DFT results

compound  space group  functional  result
Cu4SiPS4  I-4  r²SCAN  spectral bandwidth of optical hyperbolicity 0.00 eV; CIELAB chroma C*ab 21; L* colour parameter 52; a* 18; yellowness (b*) 10; lowest principal plasma energy 1.56 eV
MgPdSn  Pnma  r²SCAN  spectral bandwidth of optical hyperbolicity 0.00 eV; CIELAB chroma C*ab 0.0; L* colour parameter 80; a* 0.00; yellowness (b*) 0.0; lowest principal plasma energy 2.84 eV
Y3N2  Pnma  r²SCAN  spectral bandwidth of optical hyperbolicity 0.00 eV; CIELAB chroma C*ab 19; L* colour parameter 65; a* 2; yellowness (b*) 19; lowest principal plasma energy 2.09 eV
Ti8Si  I4/mmm  r²SCAN  spectral bandwidth of optical hyperbolicity 0.00 eV; CIELAB chroma C*ab 2; L* colour parameter 77; a* 2; yellowness (b*) -1; lowest principal plasma energy 2.83 eV
NaNiGa2  Cmcm  r²SCAN+rVV10  spectral bandwidth of optical hyperbolicity 0.00 eV; CIELAB chroma C*ab 10; L* colour parameter 82; a* 1; yellowness (b*) 10; lowest principal plasma energy 1.56 eV
Sc2HfS4  C2/m  r²SCAN  spectral bandwidth of optical hyperbolicity 0.00 eV; CIELAB chroma C*ab 15; L* colour parameter 47; a* 15; yellowness (b*) 1; lowest principal plasma energy 3.61 eV
ordered ScTe0.5Se0.5  R3m  r²SCAN  spectral bandwidth of optical hyperbolicity 0.00 eV; CIELAB chroma C*ab 8; L* colour parameter 63; a* 7; yellowness (b*) 4; solar absorptance of a flat surface 53 %
SmRhIn  P-62m  r²SCAN  spectral bandwidth of optical hyperbolicity 0.00 eV; CIELAB chroma C*ab 6; L* colour parameter 76; a* -1; yellowness (b*) -6; lowest principal plasma energy 2.88 eV
ZrSi2-type HfSi2  -  r²SCAN  spectral bandwidth of optical hyperbolicity 0.00 eV; CIELAB chroma C*ab 1; L* colour parameter 78; a* -1; yellowness (b*) 1; lowest principal plasma energy 2.69 eV
Pt2AuIn3Sn3  P3m1  r²SCAN+rVV10  spectral bandwidth of optical hyperbolicity 0.00 eV; CIELAB chroma C*ab 5; L* colour parameter 81; a* 0.00; yellowness (b*) -5; lowest principal plasma energy 5.93 eV
Rb2K4O  I4/mmm  r²SCAN  spectral bandwidth of optical hyperbolicity 0.00 eV; CIELAB chroma C*ab 24; L* colour parameter 79; a* 3; yellowness (b*) 24; lowest principal plasma energy 2.46 eV
GaBi  P4/nmm  r²SCAN+rVV10  spectral bandwidth of optical hyperbolicity 0.00 eV; CIELAB chroma C*ab 11; L* colour parameter 80; a* 1; yellowness (b*) -11; lowest principal plasma energy 3.16 eV
CaNd3Sc4Te8  R-3m  r²SCAN  spectral bandwidth of optical hyperbolicity 0.00 eV; CIELAB chroma C*ab 30; L* colour parameter 42; a* 23; yellowness (b*) -18; lowest principal plasma energy 3.82 eV
Tl6Se3I  P21/m  r²SCAN+rVV10  spectral bandwidth of optical hyperbolicity 0.18 eV; CIELAB chroma C*ab 3; L* colour parameter 65; a* 0.00; yellowness (b*) -3; lowest principal plasma energy 0.97 eV
Tm3Mg11  Immm  r²SCAN  spectral bandwidth of optical hyperbolicity 0.00 eV; CIELAB chroma C*ab 1; L* colour parameter 84; a* 0.00; yellowness (b*) 1; lowest principal plasma energy 3.88 eV
Ca2Sc4SiSe5  P2/m  r²SCAN  spectral bandwidth of optical hyperbolicity 0.50 eV; CIELAB chroma C*ab 6; L* colour parameter 57; a* 6; yellowness (b*) 2; lowest principal plasma energy 1.54 eV